Calculated properties

Within HSE12+SOC, CdHg₃Se₃Te (R3m) (remark: doubtful: the gap is so narrow that the bands may be inverted) is found to have a me* of 0.03 m0.
Within MACE-MPA-0 (machine-learned potential), Pb₃MgS₂Se₂ (R3̄m) is found to have a second-order elastic constant C44 of 34.61 GPa, a polycrystalline Poisson's ratio ν (Hill average) of 0.314, a polycrystalline longitudinal sound velocity of 3.377 km s⁻¹, a shear sound speed (polycrystalline) of 1.757 km s⁻¹ and a θD from elastic constants of 197.2 K.
Within PBEsol, CuNi₄AlP (P4/mmm) is found to have an electrical resistivity at 300 K of 9.7 μΩ-cm.
Within MS1, L12 NbRu₃ is found to have a near-Fermi-level density of states (DOS, window half-width ≈ 0.2 eV) of 1.060 states/eV per atom and a mean Fermi speed of 5.074 10⁵ m/s.